With HISS, we obtain for the (110) surface of Fr2NbBr6 [Fm-3m] (11.4 Å film) an electronic DOS in a window of about ±0.2 eV centered on the Fermi energy of 0.558 states/eV per atom.